β-Ga2O3; PBE; shortest distance between two atoms 1.860 Å
Al4P2AsSb in Cm; PBE; shortest distance between two atoms 2.386 Å
β-Ga2Se3 in Cc; PBE; shortest distance between two atoms 2.376 Å
Zn4S3Se in Cm; PBEsol; shortest distance between two atoms 2.315 Å
GaAl2 in C2/m; PBE; shortest distance between two atoms 2.850 Å
FeMoGe2 in P21; PBE; shortest distance between two atoms 2.412 Å
Ge4S3Se5 in C2; PBE; shortest distance between two atoms 2.265 Å
Ta2NbTe6 in Cm; PBE; shortest distance between two atoms 2.680 Å
AgPS3 in C2/m; PBEsol; shortest distance between two atoms 2.006 Å
WMoSi4 in C2/m; PBE; shortest distance between two atoms 2.601 Å
NbMoAs2 in P21/m; PBE; shortest distance between two atoms 2.524 Å
NbSb2 in C2/m; PBEsol; shortest distance between two atoms 2.791 Å